With r²SCAN, we obtain for C$_4$H$_{10}$N$_2$O$_2$ (Pnma, no. 62) a r²SCAN energy gap without spin-orbit interaction of 4.84 eV. With r²SCAN, we obtain for SrCdCl4 (I41/a) a r²SCAN energy gap without spin-orbit interaction of 4.63 eV. With r²SCAN, we obtain for bayerite aluminum hydroxide (P2$_1$/c, no. 14) a r²SCAN energy gap without spin-orbit interaction of 6.41 eV. With r²SCAN, we obtain for C$_{20}$H$_{13}$I (R$\bar{3}$, no. 148) a r²SCAN energy gap without spin-orbit interaction of 3.28 eV.